Computed values

- FeB-type TiSi (Pnma), element: Si, hole: whole: r2SCAN, with a whole hole first inflection of the Si K edge with a whole hole 1839.1 eV, first peak of the Si K edge with a whole hole 1843.1 eV, cross-section at the first peak of the Si K edge with a whole hole 0.189 Mb, tallest peak of the Si K edge with a whole hole 1843.1 eV